DFT results

- tetragonal SnO (001)/tetragonal BaSrTi2O6 (110) [perovskite (100)]: r²SCAN+rVV10 separation work 0.59 J m-2, d_min (film–substrate) 3.01 Å, interfacial dipole energy -1.06 eV